Computed values

According to SOGGA, an orthorhombic In4IrLa(001) slab (Pmma) (14.9-Å-thick slab) (remark: doubtful: it includes the strain energy of another functional's geometry) has a surface formation energy of 1.1 J/m².
At the DFT (PBEsol) level, a cubic SnAgSb(110) slab (F-43m) (7.1-Å-thick slab) shows a surface formation energy of 0.5 J/m².
At the AM05 level, the (100) surface of In3Ga2AsSb4 (Imm2) (6.7 Å film) (remark: doubtful: it includes the strain energy of another functional's geometry) shows a surface formation energy of 0.5 J/m².
According to PET-OMat-S (machine-learned potential), the (110) surface of Nb2MoZn (P4/mmm) (11.5 Å film) has a surface formation energy of 2.0 J/m².
At the DFT (PBEsol) level, a rhombohedral Al4Ni2RhIr(11-20) slab (R-3m) (10.4-Å-thick slab) shows a surface formation energy of 1.7 J/m².
According to HSE06 hybrid DFT, the (100) surface of NpPd2Ge2 (I4/mmm) (8.2 Å film) (remark: doubtful: it includes the strain energy of another functional's geometry) has a surface formation energy of 1.3 J/m².
At the optB88-vdW level, the (101) surface of LaSc5Rh4 (P4/mmm) (12.6 Å film) (remark: doubtful: it includes the strain energy of another functional's geometry) shows a surface formation energy of 1.8 J/m².
At the r2SCAN+rVV10 level, a monoclinic MoZnO4(001) slab (4.9-Å-thick slab) shows a surface formation energy of 0.8 J/m².
At the vdW-DF2 level, the (010) surface of Zr2Pt2Ga (C2/c) (8.4 Å film) (remark: doubtful: it includes the strain energy of another functional's geometry) shows a surface formation energy of 1.3 J/m².
At the DFT (PBEsol) level, a rhombohedral In2Ti2N(10-11) slab (R-3m) (8.1-Å-thick slab) shows a surface formation energy of 1.8 J/m².
At the HSE06 hybrid DFT level, an orthorhombic Cu2Mg2Ca(110) slab (Cmc2_1) (8.1-Å-thick slab) (remark: doubtful: it includes the strain energy of another functional's geometry) shows a surface formation energy of 0.9 J/m².
At the MACE-MPA-0 (machine-learned potential) level, a monoclinic AlNi4Fe(100) slab (C2/m) (15.2-Å-thick slab) shows a surface formation energy of 2.6 J/m².
According to DFT (PBEsol), a monoclinic GaBi3O6(001) slab (P2_1/c) (8.1-Å-thick slab) has a surface formation energy of 0.4 J/m².
At the r2SCAN meta-GGA level, a monoclinic GaInS2Se(010) slab (Cm) (3.8-Å-thick slab) shows a surface formation energy of 0.3 J/m².
At the r2SCAN meta-GGA level, a tetragonal V2ZrCaO8(100) slab (I-4m2) (7.0-Å-thick slab) shows a surface formation energy of 0.5 J/m².
According to HSE06 hybrid DFT, a monoclinic CuScSe2(110) slab (C2/m) (11.1-Å-thick slab) has a surface formation energy of 0.5 J/m².